Calculations on a substrate-free film of 6 cation layers cut parallel to (0001) from a wurtzite-type ZnO crystal (P63mc) (2×2 cell, with 3 × (NH2⁻ added on the positive face and H⁺ added on the negative face) per 36 Å² cell) with r²SCAN+rVV10 (remark: not checked against measurements; unsure, as the film's gap is nearly or fully closed in r2SCAN+rVV10; rough) yield a singlet-to-triplet excitation energy of 0.7 eV.